hybrid DFT (HSE06) gives calcium aluminum phosphide (CaAl$_2$P$_2$) (#166) a calculated energy gap of 0.8 eV.
rVV10 gives Re$_3$SnS$_6$Se$_2$ (#156) a bulk modulus K of 51 GPa.
DFT (PBEsol) gives vanadium molybdenum aluminum carbide (VMo$_2$AlC$_2$) (#194) (remark: without LO-TO splitting) a top zone-centre optical mode of 737 cm-1.
N12 predicts that ordered PbCdSe$_{0.5}$S$_{0.5}$Te (#6) (remark: doubtful: the gap is so narrow that the bands may be inverted) has a harmonic mean of the directional hole effective masses of 0.580 mₑ.